Si3Ge in the P-4m2 structure with 4.17% Pb occupancy of the Si sublattice (1.5×10²¹ cm⁻³), ordered alloy, periodic array of neutral dopants, site beside 2 Si and 2 Ge, at the undoped r2SCAN lattice, site symmetry mm2 | DFT-r2SCAN (remark: not checked against measurements; another form is close in energy, and other methods may prefer it) | stress-free strain along c 0.767 % | lattice strain perpendicular to the c axis upon cell relaxation 0.765 % | doping-induced linear strain coefficient β (ε = βN) 5.08 Å^3 | calculated energy gap change attributable purely to doping-induced lattice strain 0.051 eV